Calculated properties

Task: estimate the DFT-r2SCAN result for Sn$_{4}$Ge$_{3}$PbSi$_{2}$ (R3m).
Answer: volume 28.8 Å³/atom